At the rev-vdW-DF2//r2SCAN+rVV10 level, the etch step HBr(g) → Br (on 2 Ru) + H (on 3 Ru) (HBr breaking its H-Br bond) on bare Ru(10-10) (0.92 nm² cell) (remark: not checked against measurements; its electronic state is in doubt; r2SCAN+rVV10's magnetism here may be an artefact) shows an energy of the product relative to the separated reactants of -2.49 eV.
According to optB88-vdW//rev-vdW-DF2, the ligand dissociation step Ru(cyclo[CCHCHCHCH])(ad) → cyclo[CCHCHCHCH](ad) + Ru(ad) on the Al-terminated (100) facet of RuAl (remark: this method puts whole depositions too far uphill) has a reaction energy E_rxn, non-interacting separate adsorbates of 0.71 eV.
According to rev-vdW-DF2, loss of one H atom from adsorbed CH3CH2CH2 to the surface, forming CH3CHCH2* and H*, on Si-terminated NbSi2(10-12) (remark: not checked against measurements) has a reaction energy E_rxn, non-interacting separate adsorbates of 0.23 eV.
At the rev-vdW-DF2//r2SCAN+rVV10 level, the reaction [C4H7O]* + HfCl4 → Cl* + [C4H7O]HfCl3* at a full inhibitor layer of butanal (bound by butanal → C4H7O* + ½ H2; 5.9 per nm²), less one molecule per cell, on bare (110) face of molybdenum (1.54 nm² surface unit cell) (remark: not checked against measurements; includes a rearrangement of the surface) shows a ΔE, separated reactants → adsorbed products of -0.38 eV.
At the HSE06-D3(BJ)//r2SCAN+rVV10 level, the reaction O-[C3H9Si]* + MoCp2H2 → O-MoH(C5H5)2* + [C3H9Si]H (MoCp2H2 = bis(cyclopentadienyl)dihydridomolybdenum) at a full inhibitor layer of (dimethylamino)trimethylsilane (bound by SiMe3(NMe2) + H* → SiC3H9* + C2H7N; 2.8 per nm²) on a-SiO2 slab with 4.1 surface OH per nm² (1.45 nm² surface unit cell) (remark: not checked against measurements; one patch of a glass that a learned potential made; the slab has a lower form) shows a ΔE, separated reactants → adsorbed products of 1.41 eV and an overall reaction energy, separated reactants to separated products of 0.86 eV.
According to rev-vdW-DF2//r2SCAN+rVV10, the etch step (*Si)GeH3 + *Si-H → *Si + *Si + GeH4(g) (GeH4 leaving, with a neighbour's H; once the site has reacted with 2 H2) on dimerized Si0.5Ge0.5(100)-(2×1) with all dimer atoms singly capped by hydrogen (initial coordination shell of the reacting Ge: 3 H at 1.53, 1.53 and 1.54 Å plus 1 Si at 2.39 Å, scissile bond 2.39 Å, supercell area 1.22 nm²) (remark: r2SCAN+rVV10 missed its lab check on desorption; may include the relief of strain in an etched pit; one random arrangement of the alloy) has a reaction energy E_rxn with the separated products as the final state of 1.63 eV and a desorption energy of the gas-phase product of 0.28 eV.
According to rev-vdW-DF2, the dissociation of adsorbed BCl into adsorbed B and Cl on Rh(111) (remark: not checked against measurements) has a reaction energy E_rxn, non-interacting separate adsorbates of 0.24 eV.
According to r2SCAN+rVV10//rev-vdW-DF2, *CH3CH2CH3 → *CH3CH2CH2 + *H over W(110) (remark: not checked against measurements) has a reaction energy E_rxn, non-interacting separate adsorbates of -1.11 eV.
At the r2SCAN on r2SCAN+rVV10 geometries level, the reaction Si-N + HF → Si-F + H-N of one molecule with one Si-N bond in non-crystalline SiCN hydrogenated to 21 at.% H (cell formula Si46N32C26H28) (average of 2 typical bonds) (remark: the same calculation in r2SCAN+rVV10 missed its lab check on reaction energies; the glass is a bond-switching model; this glass's gap and easiest reactions may be those of defects; many such bonds gave no path; at some sites the attacked bond doesn't fully break) shows a product-state energy with the free molecule plus empty glass as the zero of energy (negative = more stable) of 0.42 eV.
At the r2SCAN+rVV10//rev-vdW-DF2 level, the reaction Ti(N(CH3)2)2Cl2* → Ti(N(CH3)2)Cl2* + N(CH3)2* on Si-terminated C54-TiSi2(111) precovered with 17.6 Si per nm² (1.36 nm² surface supercell) (remark: this method puts whole depositions too far uphill; the surface itself rearranges; the layer rearranges into a lower form than its reference; the layer has a lower arrangement that the search missed; the search may have missed a lower arrangement of the layer) shows a reaction energy E_rxn, non-interacting separate adsorbates of -1.66 eV.
At the r2SCAN+rVV10//rev-vdW-DF2 level, loss of one I atom from adsorbed Al(CH3)I2 to the surface, forming Al(CH3)I* and I*, on Al-terminated Al3Ta(110) (remark: this method puts whole depositions too far uphill) shows a reaction energy E_rxn, non-interacting separate adsorbates of 0.29 eV.
According to HSE06-D3(BJ)//r2SCAN+rVV10, the reaction [C4H11O3P]* + Ru(tmm)(CO)3 → [C4H11O3P]Ru(tmm)(CO)2* + CO (Ru(tmm)(CO)3 = tricarbonyl(trimethylenemethane)ruthenium) at a full inhibitor layer of butylphosphonic acid (bound by BuPO3H2 + OH* → PC4H10O3* + H2O; 4.5 per nm²) on hydroxylated m-ZrO2(-111), bridging OH coverage 4.5 nm⁻² (1.33 nm² surface unit cell) (remark: not checked against measurements; the reference layer relaxed to a lower form; the separated products may be too high) has an overall reaction energy, separated reactants to separated products of 2.01 eV.